According to r²SCAN, orthorhombic CuGe [Cmcm] has a formation energy of 0.20 eV per atom.
At the r²SCAN level, trigonal AlIn₂AgTe₄ [P3m1] shows a formation energy of -0.37 eV per atom.
According to r²SCAN, Li4Al8Nb3VN16 [P21] has a formation energy of -1.33 eV per atom.
According to r2SCAN+rVV10, monoclinic TiOF (titanium(III) oxyfluoride) [P2₁/c] has a formation energy of -3.41 eV per atom.
According to r²SCAN, Si4As2O11 [P1] has a formation energy of -2.47 eV per atom.
At the r2SCAN+rVV10 level, monoclinic TiMgCs₂Te₄ [C2/c] shows a formation energy of -1.09 eV per atom.
According to HSEsol, rhombohedral Ti₄Hg₃SrO₁₂ [R3] has a formation energy of -2.39 eV per atom.
According to r2SCAN+rVV10, Ca2YN2 [R-3m] has a formation energy of -1.36 eV per atom.
According to r²SCAN, rhombohedral Nb₁₀Ta₅Ba₂O₃₂ [R3] has a formation energy of -2.96 eV per atom.
According to r²SCAN, delafossite CuYO₂ [R3̄m] has a formation energy of -2.59 eV per atom.
At the r2SCAN+U level, Cs2Rb4Mn2O5 [P42/mnm] shows a formation energy of -1.47 eV per atom.
At the HSE06+D3 level, zinc blende indium monoarsenide [F4̄3m] shows a formation energy of -0.29 eV per atom. As measured, it has a formation enthalpy of -58.6 kJ/mol (298 K).
At the r2SCANh level, monoclinic Al₂MgSiAs₄ [Pc] shows a formation energy of -0.52 eV per atom.
According to rev-vdW-DF2, tetragonal Bi₂O₆C₂ [I4̄2m] has a formation energy of -1.22 eV per atom.
At the PBEsol level, trigonal ScSiS [P3m1] shows a formation energy of -1.29 eV per atom.
At the r2SCAN+rVV10 level, rhombohedral MoVKO₆ [R3m] shows a formation energy of -2.29 eV per atom.